First-principles data

When a C atom (bonded to 2 C and N) of intact adsorbed aniline on bare amorphous Al2O3 (coverage 0.90 per nm²) is calculated with r²SCAN+rVV10 (remark: one small patch, and a learned potential made the glass), the bond distance R(C–C) is 1.39 Å, the d_C-N is 1.45 Å and the height relative to the topmost heavy atom of the surface before adsorption is 1.8 Å.